dissociative electron attachment to gas-phase CFCl2Br yielding F⁻ and CCl2Br; B2GP-PLYP-D3(BJ)//ωB97X-D3(BJ) (remark: not checked against measurements); thermochemical threshold energy at 0 K 1.01 eV
the gas-phase oxidative addition Rh(C2H4)Cp + Si2H6 → Rh(C2H4)(SiH3)2Cp; ωB97X-D3(BJ); Hirshfeld charge on the Rh in the first reactant 0.31 e; Si-Si distance (reacting bond in the second reactant) 2.33 Å; Si-Si Mayer bond order (reacting bond in the second reactant) 0.95; Hirshfeld charge on the Si at the reaction site in the second reactant 0.2 e
gas-phase reaction MgCl(NMe2) → MgCl + NMe2; PBE0-D3(BJ); Mg-N distance to the leaving ligand in the reactant 1.882 Å; total Wiberg-Mayer bond order to the leaving ligand 0.39; relaxed force constant of the bond that breaks 280 N/m; Bader charge on the leaving ligand in the reactant -0.83 e; electronic dissociation energy to unrelaxed fragments 265 kJ/mol
transition state for the gas-phase ligand-exchange reaction WOCl4 + SiH(CH3)3 → WH(O)Cl3 + SiCl(CH3)3, on the singlet potential energy surface; ωB97X-D3(BJ); W-Cl distance (breaking bond) 2.55 Å; W-Cl Mayer bond order (breaking bond) 0.55; Si-H distance (breaking bond) 1.74 Å; Si-H Mayer bond order (breaking bond) 0.32; W-H distance (forming bond) 1.77 Å; W-H Mayer bond order (forming bond) 0.55
single gas-phase pair of neutral Sr and Mo atoms, lowest state found, referenced to the free atoms; scalar-relativistic r2SCAN (remark: not checked against measurements); interaction energy (0.3 Å apart) 9804.8 eV; interaction energy (0.4 Å apart) 4656.3 eV; interaction energy (0.45 Å apart) 3336.0 eV; interaction energy (0.5 Å apart) 2380.1 eV; interaction energy (0.6 Å apart) 1309.8 eV; interaction energy (0.7 Å apart) 786.1 eV
amorphous SiOₓ with x = 1.5 (modelled as Si44O66), reaction Si-Si + H2O → Si-OH + H-Si of one molecule with one Si-Si bond, at one 2.33 Å bond picked as typical, with the attacked Si bonded to 3 O and 1 Si, and the leaving Si to 1 O and 3 Si at angles of 104°, 108° and 114° to the bond; PBE0-D3(BJ) on r2SCAN+rVV10 geometries (remark: barely checked against measurements; the glass is a bond-switching model; other bonds change too; probably about 0.2 eV too low, to judge by coupled cluster on molecules; the highest of 2 saddles); transition-state energy (relative to the free gas and the empty glass) 2.22 eV; activation barrier (from the molecule's lowest state beside the bond) 2.57 eV
2H-molybdenum diselenide (P63/mmc), point defect Zn_{Mo}; r2SCAN+rVV10 with HSE06 band edges (remark: such peaks were too low in GaN); emission peak if radiative (hole capture at charge -2) 0.99 eV
In0.25Ga0.75N(000-1) with adsorbed H, reaction Mg(C5H5)2(g) + H* → MgC5H5* + C5H6(g) (exchange with a surface group; the molecule's C atom bonds to the surface group's H atom, and the rest of the molecule stays on the surface) at a surface N atom, θ(H) = 3/4, in-plane cell area 1.11 nm²; transition-state theory on r2SCAN+rVV10 (remark: not checked against measurements; a higher saddle may lie on the way; a lower path may exist; one random arrangement of the alloy); log10 of the rate constant of crossing the barrier in s⁻¹ (from the adsorbed state, 700 °C) 1.4; log10 of the rate constant of crossing the barrier in s⁻¹ (from the adsorbed state, 900 °C) 3.4; log10 of the rate constant of crossing the barrier in s⁻¹ (from the adsorbed state, 1100 °C) 4.9